Calculations on As6Cu2Li7Lu3 (P31m) (gap: HSE06, wavelength: 1064, thickness: 500) with an independent-particle absorption spectrum (r²SCAN, shifted to HSE06's gap) yield a calculated absorption onset relative to the band gap of 1.19 eV, a polarization anisotropy of the absorption onset of 0.02 eV, an α(1064 nm) of 0.00 per μm and a maximum theoretical power conversion efficiency (PCE) of a solar absorber layer 500 nm thick of 4.7 %. Calculations on AuBr4CoSe2 (Fdd2) (gap: HSE06, wavelength: 589, thickness: 500) with an independent-particle absorption spectrum (r²SCAN+rVV10, shifted to HSE06's gap) yield a calculated absorption onset relative to the band gap of 0.11 eV, an optical constant n at 589 nm of 3.43 and a Δn(589 nm) of 1.479.